Computed values

alpha-Al2O3 (space group R-3c), C on O's site next to Ga on Al's site, in its lowest form at each charge | HSE06 (remark: the supercell may bias an open shell's anisotropy; not checked against measurements) | transition level above the valence band top at a hydrostatic volume change of -1.5% (-1/-2) 5.371 eV | transition level above the valence band top at a hydrostatic volume change of +1.5% (-1/-2) 5.123 eV | transition level above the valence band top at -2% biaxial strain in the (001) plane (-1/-2) 5.413 eV | transition level above the valence band top at +2% biaxial strain in the (001) plane (-1/-2) 4.868 eV | transition level above the valence band top at -1% strain under uniaxial stress along [100] in the most favourable orientation (-1/-2) 5.277 eV | transition level above the valence band top at +1% strain under uniaxial stress along [100] in the most favourable orientation (-1/-2) 5.182 eV
reaction Ru(cymene)(chd)* → Ru(cyclo[CH2CHCHCHCHCH])(cymene)* + H* on Ru(0001) precovered with 7.5 O per nm², 1.59 nm² cell, chd: 1,3-cyclohexadiene, cymene: p-cymene | RPBE//rev-vdW-DF2 (remark: it binds differently on the clean surface) | energy of the transition state less that on the clean surface, both relative to the gas 0.21 eV
HfZrO4 (space group Pc), La on Hf's site next to N on O's site, polar orthorhombic phase, Hf and Zr in alternate (001) planes, charge 0, at a 4-fold site of O, C1 symmetry, local vibrational mode: the only one, mainly a stretch of O-N | r²SCAN (remark: may lie within the host's longitudinal optical band) | share of the mode's kinetic energy (on the defect's N) 0.49 | share of the mode's kinetic energy (on an O 1.52 Å from the defect's N) 0.43
F on O's site in amorphous Ga-Zn oxide (Ga:Zn = 5:1) | HSE06 (relaxed in HSE06) (remark: a learned potential made the glass; not checked against measurements) | standard deviation over sites of the Fermi level, counted upwards from the conduction band minimum, at which the ion takes two electrons and parts into a neutral O vacancy and a distant ion (charge +1) 0.31 eV